{"formula": "reaction Cu(P(CH3)3)(Cp)* → Cu(P(CH3)3)* + (Cp)* on Al/Cu-terminated θ-CuAl2(101)", "xc": "rev-vdW-DF2", "remark": "this method missed its lab check; a bond is so stretched that an adsorbate may be little more than its pieces; the saddle has no imaginary mode on a rigid slab", "intrinsic activation energy of the surface step, from the adsorbed reactant [eV]": 0.06}
{"formula": "SiH₃N(CH₃)₂* → N(CH₃)₂* + SiH₃* on tetragonal MoSi₂(112) (Si-terminated) with 6.5 Br/nm² preadsorbed", "case": "lateral cell area: 1.24 nm²", "xc": "RPBE//rev-vdW-DF2", "remark": "the surface itself rearranges; the layer rearranges into a higher form than its reference, and a lower one may exist; the layer has a lower arrangement that the search missed; the barrier may be too high, as the path starts above the reactants' lowest state; the reactant is unbound in this method, so this means little", "intrinsic activation energy of the surface step, from the adsorbed reactant [eV]": 2.03}
{"formula": "H transfer to the surface (SiH₂Cl₂* → SiHCl₂* + H*) on the Si-terminated (112) slab of tetragonal WSi₂ with a preadsorbed F layer of 14.5 atoms nm⁻²", "case": "lateral cell area: 1.24 nm²", "xc": "RPBE//rev-vdW-DF2", "remark": "the surface itself rearranges; the layer rearranges into a lower form than its reference; the layer has a lower arrangement that the search missed; counts from the reactant's rearranged layer; may include a further rebuilding of the surface; the reactant is unbound in this method, so this means little", "intrinsic activation energy of the surface step, from the adsorbed reactant [eV]": 1.99}
{"formula": "N₂H₄* → NH₂NH* + H* on Ir(111) with 2.5 Me-amd per nm²", "case": "1.61 nm² cell, Me-amd: N,N'-dimethylacetamidinate", "xc": "optB88-vdW//rev-vdW-DF2", "remark": "the same calculation in rev-vdW-DF2 missed its lab check on clean surfaces' barriers", "intrinsic activation energy of the surface step, from the adsorbed reactant [eV]": 0.81, "Ea,rev (from separately adsorbed products) [eV]": 0.90}
{"formula": "the reaction AlH2(CH2CHCH2)* → AlH(CH2CHCH2)* + H* on Al-terminated NiAl(100)", "xc": "r²SCAN+rVV10//rev-vdW-DF2", "remark": "the same calculation in rev-vdW-DF2 missed its lab check", "intrinsic activation energy of the surface step, from the adsorbed reactant [eV]": 0.58, "apparent activation barrier, referenced to the gas-phase reactant [eV]": -3.00}
{"formula": "elementary step Al(N(CH₃)₂)3(ads) → Al(N(CH₃)₂)2(ads) + N(CH₃)₂(ads) on O-precovered RuAl(100) (Al termination, 16.1 O nm⁻²)", "case": "lateral cell area: 1.61 nm²", "xc": "r²SCAN+rVV10//rev-vdW-DF2", "remark": "the same calculation in rev-vdW-DF2 missed its lab check on clean surfaces' barriers; the surface itself rearranges; the layer rearranges into a lower form than its reference; counts from the reactant's rearranged layer; the top may be too high, as its layer is in a higher form than the reactant's; may include a further rebuilding of the surface; only an estimate, as no saddle converged", "intrinsic activation energy of the surface step, from the adsorbed reactant [eV]": 1.97}
{"formula": "RhCl(CO)₂* → Rh(CO)₂* + Cl* on Rh(211) precovered with 7.5 O/nm²", "case": "lateral cell area: 1.07 nm²", "xc": "optB88-vdW//rev-vdW-DF2", "remark": "the same calculation in rev-vdW-DF2 missed its lab check on clean surfaces' barriers; the layer rearranges into a higher form than its reference, and a lower one may exist; the barrier may be too high, as the path starts above the reactants' lowest state", "intrinsic activation energy of the surface step, from the adsorbed reactant [eV]": 0.32}
{"formula": "SiHCl₃* → SiCl₃* + H* on Si-terminated C54-TiSi₂(111) with 10.3 Cl/nm² preadsorbed", "case": "lateral cell area: 1.36 nm²", "xc": "r²SCAN+rVV10//rev-vdW-DF2", "remark": "the same calculation in rev-vdW-DF2 missed its lab check on clean surfaces' barriers; the surface itself rearranges; the layer rearranges into a lower form than its reference; the layer has a lower arrangement that the search missed; the barrier may be too high, as the path starts above the reactants' lowest state; counts from the reactant's rearranged layer; the top may be too high, as its layer is in a higher form than the reactant's; may include a further rebuilding of the surface; a lower path, on which other bonds change too, may exist", "intrinsic activation energy of the surface step, from the adsorbed reactant [eV]": 1.95}
{"formula": "elementary step cyclo[C(CH₂)CCHCHCH]* → cyclo[C(CH₂)CCCHCH]* + H* on D0₂₃-type ZrAl₃(110) with Al termination", "xc": "r²SCAN+rVV10//rev-vdW-DF2", "remark": "the same calculation in rev-vdW-DF2 missed its lab check", "intrinsic activation energy of the surface step, from the adsorbed reactant [eV]": 1.25}
{"formula": "CH₃C(O)O(ads) → CH₂C(O)O(ads) + H(ads) on the Pt(111) surface", "xc": "optB88-vdW//rev-vdW-DF2", "remark": "the same calculation in rev-vdW-DF2 missed its lab check", "intrinsic activation energy of the surface step, from the adsorbed reactant [eV]": 1.57}
{"formula": "formation of NiCl* and Cl* from NiCl₂* on the Ni/Si-terminated NiSi(111) slab with I preadsorbed at an areal density of 5.2 nm⁻²", "case": "lateral cell area: 1.16 nm²", "xc": "rev-vdW-DF2", "remark": "this method missed its lab check on clean surfaces' barriers; the layer rearranges into a higher form than its reference, and a lower one may exist; it may split as it lands; the barrier may be too high, as the path starts above the reactants' lowest state; the saddle has no imaginary mode on a rigid slab; the saddle is mainly another motion than the bond's breaking", "intrinsic activation energy of the surface step, from the adsorbed reactant [eV]": 0.47}
{"formula": "reaction HI* → H* + I* on Mo(110) precovered with 2.3 acac per nm²", "case": "1.75 nm² cell, acac: acetylacetonate", "xc": "r²SCAN+rVV10//rev-vdW-DF2", "remark": "the same calculation in rev-vdW-DF2 missed its lab check on clean surfaces' barriers; the layer has a lower arrangement that the search missed; the saddle is mainly another motion than the bond's breaking", "intrinsic activation energy of the surface step, from the adsorbed reactant [eV]": 0.35}